Calculations on the metal with the most spin at an O vacancy holding one H (charge 0; with one electron trapped on metals) in amorphous In-Ga-Zn oxide (In:Ga:Zn = 3:2:1) with HSE06 on r2SCAN geometries (remark: not checked against measurements; a learned potential made the glass; this method's Ga and In couplings were 30 to 70% too small in two measured radicals; the isotropic part lacks core polarization; such forms are almost never the stable ones; most sites may ionize in a larger cell) yield an isotropic ¹¹⁵In hyperfine coupling (mean over 4 sites where that is In) of 3810 MHz, a minimum isotropic ¹¹⁵In hyperfine coupling constant among 4 sites where that atom is In of 2266 MHz, a ¹¹⁵In isotropic hyperfine parameter a_iso (upper end of the range over 4 sites where that metal is In) of 5352 MHz and a scatter (1σ) of the isotropic ¹¹⁵In hyperfine coupling (over 4 sites where that is In) of 1586 MHz.